formula; system; functional; remark; lattice thermal conductivity at room temperature for a defect concentration of 1 × 10²¹ cm⁻³ [W m-1 K-1]
4H-carborundum; rhenium atom occupying a carbon lattice site (ReC), 4H polytype, quasi-cubic (k) C site, charge +1, 2 unpaired electrons, Re relaxed off the site, no free-carrier scattering, averaged over directions; r²SCAN + T-matrix and Boltzmann transport; "this method missed its lab check on dopants that give free carriers; the defect's scattering is probably a little low; leaves out scattering by the defect's spin or reorientation; rough, as it's largely extrapolated to long waves"; 30.7